DFT results

## clean (110) surface of RuAl, recoil ejection of Al from the surface, kick along the outward normal to the Al atom, which has 6 Al-Ru and 4 Al-Al bonds to the surface and lies 0.01 Å below the highest atom, 1.00 nm² cell at 0 K, one trajectory after a recoil of 7.821 eV
r2SCAN molecular dynamics results
E_kin,⊥ of the Al atom at 67.28 fs: 1.68 eV
E_kin,⊥ of the Al atom at 80.96 fs: 1.29 eV
E_kin,⊥ of the Al atom at 100.01 fs: 0.93 eV